{"formula": "Sc4P3N", "sg": "Pm-3m", "xc": "hybrid DFT (HSE06)", "remark": "doubtful: it includes the strain energy of another functional's geometry", "ΔE_mix vs. Fm-3m ScN and Fm-3m ScP [meV per atom]": 292.1}